Simulation summary

Formula; Symmetry; Theory; Remark; Result
La2WO6; P21/c; CHGNet 0.3.0 (machine-learned potential); -; "shear modulus (Hill average) 25.35 GPa; Young's modulus (Hill average) 65.38 GPa; Poisson's ratio (Hill average) 0.290"
Cu1 In4 Y5; P4/mmm; PET-OMat-S (machine-learned potential); -; "shear modulus (Hill average) 29.23 GPa; Young's modulus (Hill average) 75.07 GPa; elastic constant C11 87.81 GPa; elastic constant C12 36.57 GPa; elastic constant C13 49.31 GPa; elastic constant C33 75.96 GPa"
As1 Au1 K1 Rb1; Ama2; DFT-PBEsol; -; "shear modulus (Hill average) 9.27 GPa; Young's modulus (Hill average) 24.29 GPa; Poisson's ratio (Hill average) 0.310; longitudinal speed of sound in a polycrystal 2.491 km/s; transverse speed of sound in a polycrystal 1.307 km/s"
Mo4Rh5Zn; P4/mmm; PET-MAD-S 1.6 (machine-learned potential); -; "shear modulus (Hill average) 103.0 GPa; Young's modulus (Hill average) 267.4 GPa; elastic constant C11 387.0 GPa; elastic constant C12 96.76 GPa; elastic constant C13 176.0 GPa; elastic constant C33 308.9 GPa"
C2 V3; Cmcm; PET-OMat-S (machine-learned potential); -; "shear modulus (Hill average) 143.2 GPa; Young's modulus (Hill average) 365.2 GPa; Poisson's ratio (Hill average) 0.275; longitudinal speed of sound in a polycrystal 8.778 km/s; transverse speed of sound in a polycrystal 4.891 km/s; elastic Debye temperature 757.5 K"
Zr4Co3Rh3Ni6; Fmmm; PET-OMat-S (machine-learned potential); -; "shear modulus (Hill average) 86.09 GPa; Young's modulus (Hill average) 221.8 GPa; highest zone-centre vibration of the computed cell 246.8 cm⁻¹; energy of mixing from Zr2Rh3Ni3 and Zr2Co3Ni3 in the Pmmm structure 9.443 meV/atom; Poisson's ratio (Hill average) 0.288; longitudinal speed of sound in a polycrystal 5.643 km/s"
Br3 Cl1 Co4 Se4; P1; r2SCAN+rVV10; -; "shear modulus (Hill average) 21.10 GPa; Young's modulus (Hill average) 53.29 GPa; energy of mixing from CoSeBr and CoSeCl in the C2/m structure 1.951 meV/atom; Poisson's ratio (Hill average) 0.263"
Mg2 Ni1 O4 Zn1; Cmmm; hybrid DFT (HSE06); not the ground state; "shear modulus (Hill average) 110.2 GPa; Young's modulus (Hill average) 275.4 GPa; largest spin moment on one atom 1.724 μB; energy of mixing from Mg3NiO4 and Zn3NiO4 in the Cmmm structure -3.361 meV/atom; Poisson's ratio (Hill average) 0.250; longitudinal speed of sound in a polycrystal 7.929 km/s"